DFT-r2SCAN run on BaPdO₃ (#12) finished: electron mass (at 17° from the normal to the ab plane) = 0.79 m_e, electron mass (at 17° from a) = 3.5 m_e, electron mass (along b) = 3.6 m_e